First-principles data

palmierite-type Ba3Nb2O8, point defect Cs(Ba) (4-fold site), 1 in 6 by DFT-LDA (remark: doubtful: it includes the strain energy of another functional's geometry) → ΔE_sub 5.43 eV